Crystal; Space group; Functional; Result
Sr2Pd3PtZn4; P-4m2; DFT-r2SCAN; "main component Vzz of the EFG tensor at Pt 18.7 ×10²¹ V/m²; η of the EFG at Pt 0.00"
LiAg2IBr6; P1; r2SCAN+rVV10 shifted to the HSE06 gap; 589 nm absorption coefficient due to k-conserving transitions 33 per μm